Calculated properties

matlockite-type BaFI (P4/nmm), (100) slab, thickness t = 13.8 Å
functional: GGA-PBEsol
mean distance to the nearest neighbour: 2.905 Å
distance between the film's outermost nuclei: 11.96 Å
shortest distance between two atoms: 2.538 Å

TaVCrCo (I4/mmm)
functional: PBEsol+DMFT
largest lasting moment of a d shell in the paramagnet: 0.467 μB
largest instantaneous moment of a d shell: 1.897 μB
mass enhancement of the quasiparticles: 1.498

Ti4C2SnPb (P2/m)
functional: GGA-PBEsol
longitudinal speed of sound in a polycrystal: 5.417 km/s
transverse speed of sound in a polycrystal: 2.955 km/s
elastic Debye temperature: 397.6 K

CaZnO2 (P3_121), (10-10) slab, thickness t = 11.0 Å
functional: rigid-ion Morse (force field)
surface energy: 1.17 J/m2